Simulation summary

triclinic Sr2Cu(HSeO3)2(SeO3)2 [P-1, #2], neutral Se vacancy (VSe), Se-rich chemical potentials, position 2i, (x, y, z) = (0.2, 0.55, 0.78) by r2SCAN meta-GGA => defect formation energy 4.65 eV
hexagonal CoRu7 [P-6m2, #187], neutral Ru vacancy (VRu), ruthenium-rich environment, crystallographic site 3k at (x, y, z) = (0.84, 0.16, 0.5) by r2SCAN meta-GGA => defect formation energy 2.36 eV
CuGa3P2Se2 [P-4m2], neutral P vacancy, P-rich by r2SCAN meta-GGA => defect formation energy 3.47 eV
ilmenite-type MgGeO3 [R-3, #148], neutral O vacancy (VO), O-rich by r2SCAN meta-GGA => defect formation energy 5.41 eV
tetragonal LaZnSbO [P4/nmm, #129], neutral Zn vacancy (VZn), Zn-rich by r2SCAN meta-GGA => defect formation energy 0.55 eV
In6MoO12 [R-3], neutral Mo vacancy, Mo-rich by r2SCAN meta-GGA => defect formation energy 13.26 eV
cubic Rh2MnAl [Fm-3m, #225], neutral Rh vacancy (VRh), Rh-rich by r2SCAN meta-GGA => defect formation energy 1.89 eV
cubic Zn4P6ON12 [I-43m, #217], neutral O vacancy (VO), O-rich by r2SCAN meta-GGA => defect formation energy 4.86 eV
orthorhombic ordered Mg0.75Cd0.25O [Pmn21, #31], neutral Cd vacancy (VCd), Cd-rich by r2SCAN meta-GGA => defect formation energy 5.87 eV
orthorhombic ordered Cd0.5Zn0.5S [Pmc21, #26], neutral Cd vacancy (VCd), Cd-rich by r2SCAN meta-GGA => defect formation energy 4.26 eV
rhombohedral Mg3TeO6 [R-3, #148], neutral O vacancy (VO), Wyckoff position 18f (0.03, 0.19, 0.88), in the O-rich limit by r2SCAN meta-GGA => defect formation energy 3.82 eV
trigonal Tm2O2S [P-3m1, #164], neutral O vacancy (VO), O-rich by r2SCAN meta-GGA => defect formation energy 6.98 eV